Calculated properties

HSE06 predicts that Y4Ag4Se3STe4 [Pm] has an average distance from Se to its 7 nearest neighbors of 3.067 Å and an average distance from S to its 7 nearest neighbors of 3.031 Å.